Computed values

SrPd2Sn2 [I4/mmm] by PET-OMAD-S (machine-learned potential) → lowest zone-centre optic mode frequency (negative when imaginary) -35.95 cm-1